First-principles data

Task: estimate the PBEsol result for Ni3Zn (Pm-3m, #221).
Answer: net magnetic moment 0.3 μB per atom

Q: What does PBEsol+DMFT give for InFe2Co9N3 (P-3m1, #164)?
A: The calculated band gap is 0.0 eV.